Computed values

Within MACE-MPA-0 (machine-learned potential), HgPb2I3Cl (Cm) (remark: doubtful: the cell and its end members may not have kept one structure) is found to have an enthalpy of mixing ΔH_mix from the C2/m end members HgPb2Cl4 and HgPb2I4 of 3.168 meV/atom.

Cl3 Hg1 I1 Pb2 (Cm, no. 8) was studied in r²SCAN (remark: doubtful: the cell and its end members may not have kept one structure), where its enthalpy of mixing ΔH_mix from the C2/m end members HgPb2Cl4 and HgPb2I4 equals 3.100 meV/atom.